DFT results

We ran rev-vdW-DF2 on alpha-tungsten hexachloride (remark: has imaginary modes) and found that its energy above this structure for a polymorph in space group P-3m1 is 0.000 eV/atom.

We ran rev-vdW-DF2 on divanadium carbide (Pbcn, no. 60) and found that its energy above this structure for a polymorph in space group P-3m1 is 0.014 eV/atom.